crystal; space group; system; method; remark; result
the reaction CHC(O)CHCO* → CC(O)CHCO* + H* on Ru(10-11); -; -; harmonic transition-state theory on rev-vdW-DF2; this method missed its lab check on barriers; "log10 of the forward rate coefficient in s⁻¹ at 200 °C 9.1; log10 of the forward rate coefficient in s⁻¹ at 300 °C 9.9; log10 of the forward rate coefficient in s⁻¹ at 400 °C 10.4; log10 of the backward rate constant in site⁻¹ s⁻¹ at 300 °C and unit coverages 5.5"
C on O's site in a stack of amorphous SiO2 between TaN(001) electrodes with 4.0 more O per nm²; -; 2.3 Å from the electrode's outer plane at interface 1, at a site bonded to 1 Si + 1 Ta, 8.0×10¹³ per cm²; DFT (r2SCAN); "one site in one model; only its sign was checked against measurements"; electron Schottky barrier shift (positive if the effective work function rises) 0.20 eV
Si(100)-(2×1), with one Cl on each dimer atom; -; Al atom (bonded to 3 Cl, and to Cl of the surface) of intact adsorbed AlCl3, coverage 0.85 per nm²; HSE06 ΔSCF on r²SCAN+rVV10 geometries; "its lab check passed, but had no case like this; its calibration, in a metal, may not carry over"; Al 2p3/2 XPS binding energy referred to the vacuum level of the surface before adsorption and calibrated to a single measured peak 80.40 eV
a-InGaZnO (In:Ga:Zn = 10:1:1); -; "O atom (bonded to 4 In; to 3 In without the defect; 3.29 Å from the defect) at an O vacancy (charge +2; the missing O was bonded to 4 In; nearest metals In at 2.1 Å, In at 2.3 Å, In at 2.7 Å, In at 2.9 Å and In at 3.2 Å)"; DFT (r2SCAN); "such values missed their lab check; a learned potential made the glass"; "C_Q(¹⁷O) -3.86 MHz; asymmetry parameter of the nuclear quadrupole interaction 0.65"
amorphous InGaZnO4 of low density (5.24 g/cm³); -; "O atom (neighbours Zn at 1.90 Å (which has 4 O), In at 2.08 Å (4 O), Zn at 2.16 Å (4 O), In at 2.23 Å (5 O); 3.98 Å from the defect) at an O vacancy (charge +2; the missing O was bonded to 3 In and 1 Zn; nearest metals In at 2.4 Å, In at 2.6 Å, Zn at 2.8 Å, In at 3.2 Å and Zn at 3.3 Å)"; DFT (r2SCAN); "not checked against measurements; a learned potential made the glass; includes a lasting rearrangement of the glass; without the cell's charged background, about 0.2 eV higher per unit of positive charge; with the core hole its sign may differ"; "initial-state O 1s core-level binding energy shift relative to the O average in the defect-free film 0.19 eV; initial-state oxygen 1s core-electron binding energy minus that of the same atom without the defect 0.62 eV"
HfCl4 adsorbed on fluorinated hexagonal La2O3(0001), with 15.0 F per nm²; -; molecular adsorbate, areal density 0.83 nm⁻²; rev-vdW-DF2//r²SCAN+rVV10; "not checked against measurements; one of several forms of this termination; the surface is metastable, as it has a lower form; a bond of the surface opens"; E_ads (negative for stable adsorption) -1.53 eV
electron-impact fragmentation of BBr2I gas into the cation BBrI⁺ and the atomic anion Br⁻; -; -; r²SCAN-D4//ωB97X-D3(BJ); not checked against measurements; thermochemical threshold at 0 K 7.82 eV
dissociative (e,2e) ionization of gas-phase Hf(NCO)3 to NCO⁺ and neutral Hf(NCO)2; -; -; r²SCAN-D4//ωB97X-D3(BJ); not checked against measurements; thermochemical threshold at 0 K 17.22 eV
one N atom replacing one O atom in amorphous In-Ga-Zn oxide (In:Ga:Zn atomic ratio 1:1:2); -; original O coordination: 2 Zn at 1.98 and 2.13 Å, 2 In at 2.11 and 2.21 Å, electron chemical potential at the CBM, referred to half a molecule each of N2 and O2; HISS; "a learned potential made the glass; not checked against measurements, and a related check on crystals missed; a single hole may be bound too weakly; one site in one model"; defect formation energy, q = 0 4.84 eV
zinc selenide (ZnSe); F-43m; shear displacement of 1/6[11-2] across the (111) slip plane, twinning-type slip in the glide set, adjacent to an intrinsic stacking fault; DFT (r2SCAN); -; magnitude of the slip vector 2.313 Å
aqueous-phase silicon–nitrogen bond hydrolysis assisted by NH3 in silicon nitride modeled as the Si(NHSiH3)3-NH2 cluster; -; 3 additional explicit H₂O, etchant at 1 mol L⁻¹, associative reaction path; B3LYP-D4/C-PCM; "this method missed its lab check; ωB97M-V's Si-N barriers are far below those from measured etch rates"; free energy rise between the two structures that determine the ωB97M-V barrier (25 °C) 80.7 kJ/mol
hydroxyl-covered (0001) face of alpha-Al2O3 bearing 15.3 bridged OH groups per square nanometre; -; "surface O atom (bonded to H and 2 Al, and to Sn of the adsorbate; donating 2 H bonds to O; level with the adsorbate-free surface's top heavy atom) beside intact adsorbed SnF4, 0.73 nm⁻² coverage"; HSE06 ΔSCF on r²SCAN+rVV10 geometries; "its lab check passed, but had no case like this; at best metastable, as a reacted form is lower; a bond of the surface opens"; "O 1s XPS binding energy referred to the vacuum level of the surface before adsorption and calibrated to a single measured peak 536.12 eV; ΔE_B(O 1s) relative to the substrate line 1.96 eV"
the aqueous equilibrium [PbCl(H2O)3]⁺ ⇌ [PbCl(OH)(H2O)2] + H⁺; -; -; ωB97M-V/SMD//B3LYP-D4 with 12 explicit outer waters plus a DLPNO-CCSD(T) correction found without them; "the same calculation in ωB97M-V/SMD missed its lab check; the method's mean absolute error on like measurements is 1.9 log units"; pKa value at 25 °C 9.5
dissociation of adsorbed B2 into 2 B adatoms on the Si-terminated TaSi2(10-12) surface; -; -; rev-vdW-DF2; not checked against measurements; reaction energy at infinite separation of the adsorbed species -0.35 eV
an isolated pair of neutral Sn and Bi atoms; -; lowest electronic state found, head-on collision, by centre-of-mass energy; scalar-relativistic LDA; "not checked against measurements; lacks spin-orbit coupling, which matters here"; "r_min(E = 1 eV) 2.022 Å; r_min(E = 3 eV) 1.943 Å; r_min(E = 10 eV) 1.779 Å; r_min(E = 30 eV) 1.560 Å; r_min(E = 100 eV) 1.287 Å"
amorphous SiO2 with 4.1 OH per nm²; -; "F atom (bonded to Ti; accepting an H bond from O; one of 4 alike) of intact adsorbed TiF4, coverage 0.69 per nm²"; HSE06 ΔSCF on r²SCAN+rVV10 geometries; "its lab check passed, but had no case like this; one small patch, and a learned potential made the glass; the surface is metastable, as it has a lower form"; F 1s XPS binding energy referred to the vacuum level of the surface before adsorption and calibrated to a single measured peak 690.49 eV
aqueous-phase Si–H hydrolysis by H2O in the SiH(SiH3)2-H cluster model of Si; -; pure water, 2 explicit water molecules added, direct reaction, no adduct formed; ωB97M-V/SMD//B3LYP-D4; "this method missed its lab check; the change with temperature is unreliable"; "ΔG‡(80 °C, largest rise from reactants or any earlier minimum) 155.7 kJ/mol; log10 of the Eyring rate constant per bond (s⁻¹) in pure water at 80 °C -10.2; ΔG‡(160 °C, largest rise from reactants or any earlier minimum) 170.3 kJ/mol; log10 of the Eyring rate constant per bond (s⁻¹) in pure water at 160 °C -7.6"
interstitial hydrogen in amorphous gallium zinc oxide (Ga:Zn = 2:1); -; independent structural model 8 with 168 atoms; HSE06 (relaxed in HSE06) + transition-state theory with r²SCAN prefactors; "a learned potential made the glass; the activation energy is too high, to judge by measurements"; "log10 D (cm²/s) at 100 °C, q = +1 -17.8; log10 D (cm²/s) at 200 °C, q = +1 -14.4; log10 D (cm²/s) at 300 °C, q = +1 -12.2; log10 D (cm²/s) at 400 °C, q = +1 -10.6"
surface decomposition of CH3C(CH2)NCH* to CH2C(CH2)NCH* + H* on the Si termination of CoSi2(111); -; -; optB88-vdW//rev-vdW-DF2; not checked against measurements; reaction energy at infinite separation of the adsorbed species 0.17 eV
gaseous NbPhF4; -; -; PBE0-D3(BJ); -; "d(Nb-C), centre to ligand 2.122 Å; closest Nb-F separation between the central atom and its ligands 1.843 Å; longest Nb-F bond length, centre to ligand 1.870 Å; IAO atomic charge at the Nb center 2.02 e; q_Bader(Nb), central atom 2.88 e"
bare Mo(110); -; "O atom (in CO; bonded to C, and to 2 Mo of the surface) of the adsorbed product of the step Ru(dmbd)(CO)3 → Ru(dmbd)(CO)2* + CO* (dmbd = 2,3-dimethylbutadiene), coverage 0.89 per nm²"; r²SCAN on r²SCAN+rVV10 geometries; the product may have lower forms; "Bader effective charge of oxygen in the ground state -1.20 e; Bader charge on O in the core-hole state, including the charge of the hole -0.79 e; core-hole-induced increase in the adsorbate's Bader electron count (overestimates CT) 0.87"
the gas-phase reaction WCl5 + B(OH)(OSiH3)2 → W(OB(OSiH3)2)Cl4 + HCl; -; "second reactant: a molecular model of boron's hydroxyl; surface modeled: silica"; ωB97X-D3(BJ); -; "entropy of reaction at 298 K and 1 bar -25.3 J/(mol K); reaction zero-point energy change ΔE_ZPE -11.6 kJ/mol"
clean Au(111) single-crystal surface; -; ordered monolayer of the thiol C11H25NS (R-SH → RS* + ½ H2, R = 11-aminoundecyl), surface density 4.58 molecules per nm², 1 in each cell; rev-vdW-DF2; "this kind of calculation missed its lab check; without the metal adatoms that real thiolates bind; such changes were mostly too negative; without the herringbone reconstruction"; WF shift vs. uncoated substrate -1.97 eV
gas-phase dissociative ionization e⁻ + AsH(iPr) → AsH + iPr⁺ + 2 e⁻; -; -; ωB97M-V//ωB97X-D3(BJ); not checked against measurements; thermochemical threshold at 0 K 9.53 eV